{"compound": "amorphous SiO2 (4.1 OH per nm²) that has undergone O-H* + MoOCl4 → O-MoOCl3* + HCl", "system": "H2 adsorbed, 1.45 nm² surface unit cell", "method": "r²SCAN+rVV10", "remark": "not checked against measurements; one patch of a glass that a learned potential made; the slab has a lower form", "adsorption energy for molecular (undissociated) adsorption, negative if favourable [eV]": -0.02}
{"compound": "Mo(110) (clean surface)", "system": "MoCl5 adsorbed on a full inhibitor layer of pyridine (bound by pyridine → C5H4N* + ½ H2; 4.6 per nm²), less one molecule per cell,, 1.54 nm² surface unit cell", "method": "optB88-vdW//r²SCAN+rVV10", "remark": "not checked against measurements; the adsorbed precursor is ionized, so this holds only at about one per cell", "adsorption energy for molecular (undissociated) adsorption, negative if favourable [eV]": -2.30}
{"compound": "amorphous Si3N4 with 4.3 NH2 and 4.3 NH per nm²", "system": "bis(cyclopentadienyl)dimethylhafnium adsorbed on a full inhibitor layer of butanal (bound by butanal → C4H8O*; 0.9 per nm²), 1.16 nm² cell", "method": "ωB97M-V//r²SCAN+rVV10", "remark": "not checked against measurements; one patch of a glass that a learned potential made; the slab has a lower form", "adsorption energy for molecular (undissociated) adsorption, negative if favourable [eV]": -1.01}
{"compound": "bare TiN(100)", "system": "hydridodimethylaluminium adsorbed, 1.16 nm² cell", "method": "r²SCAN+rVV10", "remark": "not checked against measurements", "adsorption energy for molecular (undissociated) adsorption, negative if favourable [eV]": -2.58}
{"compound": "W(110) (clean surface)", "system": "Mo(CO)6 adsorbed on a full inhibitor layer of aniline (bound by aniline → C6H6N* + ½ H2; 2.0 per nm²), less one molecule per cell,, 1.48 nm² surface unit cell", "method": "rev-vdW-DF2//r²SCAN+rVV10", "remark": "not checked against measurements; the adsorbed molecule has taken so much charge that it has all but reacted", "adsorption energy for molecular (undissociated) adsorption, negative if favourable [eV]": -4.87}
{"compound": "a-HfO2 with an OH site density of 6.7 sites/nm²", "system": "chlorotrimethylsilane adsorbed, 1.19 nm² surface unit cell", "method": "optB88-vdW//r²SCAN+rVV10", "remark": "not checked against measurements; one patch of a glass that a learned potential made", "adsorption energy for molecular (undissociated) adsorption, negative if favourable [eV]": -0.94}
{"compound": "amorphous Al2O3 with 7.2 OH per nm²", "system": "H2 adsorbed on a full inhibitor layer of pivalic acid (bound by tBuCOOH + OH* → C5H9O2* + H2O; 3.6 per nm²), 1.11 nm² cell", "method": "optB88-vdW//r²SCAN+rVV10", "remark": "r2SCAN+rVV10 missed its lab check on layers' densities and losses; one patch of a glass that a learned potential made; the slab has a lower form", "adsorption energy for molecular (undissociated) adsorption, negative if favourable [eV]": -0.07}
{"compound": "Ru(0001) (clean surface)", "system": "HfCl4 adsorbed on a full inhibitor layer of acetic acid (bound by AcOH → C2H3O2* + ½ H2; 7.6 per nm²), 1.57 nm² surface unit cell", "method": "r²SCAN+rVV10", "remark": "not checked against measurements", "adsorption energy for molecular (undissociated) adsorption, negative if favourable [eV]": -0.37}
{"compound": "Cu(111) (clean surface)", "system": "RuO4 adsorbed on a full inhibitor layer of pyridine (bound by pyridine → C5H4N* + ½ H2; 4.7 per nm²), 1.48 nm² surface unit cell", "method": "rev-vdW-DF2//r²SCAN+rVV10", "remark": "not checked against measurements; the inhibitors move aside, over an unknown barrier", "adsorption energy for molecular (undissociated) adsorption, negative if favourable [eV]": -1.63}